DFT results

Crystal  Symmetry  Case  Theory  E_form [eV atom⁻¹]
Zr6RuTe2  P-62m  -  GGA-PBE  -0.59
LaAuSn intermetallic  P-6m2  without spin polarization  r²SCAN  -0.91
cesium manganese oxide (CsMnO4)  I4_1/amd  -  GGA-PBE  -1.59
La3NS3  Pnma  -  r²SCAN  -2.34